When the (11-20) facet of rhombohedral ordered InP0.8Sb0.2 (space group R3m, no. 160) (slab thickness = 8.5 Å) is calculated with DFT (PBEsol), the ionization potential is 5.02 eV.